Simulation summary

Crystal, Symmetry, System, Theory, Result
Pd2Sc2Se3, R-3m, (01-18) surface, r²SCAN, surface energy 0.31 J/m2
Zr2O3Te, "P4/nmm, tetragonal", -, HSE06, calculated band gap 1.47 eV
NaCaLa4Pt6As6, "P-3m1, trigonal", -, r²SCAN, net magnetic moment 0.00 μB/atom
AlN, F-43m, -, "derived from VASP (r2SCAN), and from the RPA on the lowest face (on RPBE's orbitals, with r2SCAN's relaxation)", Griffith toughness by the RPA 1.29 MPa √m